DFT results

Sn2SiGeSe4S4, two-dimensional crystal; MACE-MPA-0 (machine-learned potential); mixing energy relative to isostructural Sn2SiGeSe8 and Sn2SiGeS8 sheets -8.789 meV per atom